| Compound | Space group | System | Theory | Remark | Result |
|---|---|---|---|---|---|
| LaCoO3 | R-3c | - | PBEsol+DMFT | doubtful: the run may have ended in a false, metastable or unconverged electronic or spin state | max. long-lived d moment (PM state) 0.900 μB; largest instantaneous d-shell moment m_inst 1.344 μB |
| MgGa2Se2STe | No. 1 | - | r2SCAN+D3(BJ)-ATM | - | CBM effective mass 0.23 m0 |
| SrFe2SiP | No. 107 | fixed CaFe2SiP cell | r2SCAN+rVV10 | - | near-Fermi-level density of states (DOS, window half-width ≈ 0.2 eV) 0.636 states/eV per atom |
| RbKCaH4 | No. 107 | +3.6% [001]/[100] shear strain | SevenNet-l3i5 (machine-learned potential) | - | total energy per atom referenced to zero strain 1.125 meV atom⁻¹; shear stress 0.479 GPa |
| ScZnInO4 | No. 74 | - | PBEsol | - | θ_D from the mean sound velocity 492.3 K |
| Y2ScAg3 | P4/mmm | - | WC | doubtful: it includes the strain energy of another functional's geometry | E_form -0.34 eV/atom |
| RbTaF6 | Fm-3m | +2% uniaxial strain along [001], other dimensions held | WC | - | total energy per atom referenced to zero strain 1.199 meV atom⁻¹; σ_uniaxial (tensile > 0) 0.634 GPa |
| ordered SrMnSn0.75Ge0.25 | No. 107 | - | PBEsol | not the ground state | minimum optical phonon frequency ω_min at the Γ point (imaginary modes negative) 51.42 cm-1 |
| CsCaAs | No. 129 | - | mBEEF | doubtful | hole effective mass (harmonic mean over directions) 3.112 m0 |
| In2BNAs2 | No. 156 | - | HSE06 | - | near-Fermi-level density of states (DOS, window half-width ≈ 0.2 eV) 0.085 states/eV per atom; G_VRH 33.64 GPa; VRH Young's modulus 89.19 GPa; C11 122.7 GPa; C12 54.02 GPa; C13 56.84 GPa |
| ZnCrF6 | R-3 | -1.2% uniaxial strain along [0001] | HSE06 | - | mean ε_trans 0.592 % |
| ZnAl4Sb4S | No. 160 | +3.38% [0001]/[1-100] shear strain | r2SCAN+D3(BJ)-ATM | - | computed direct gap E_g,dir 0.702 eV |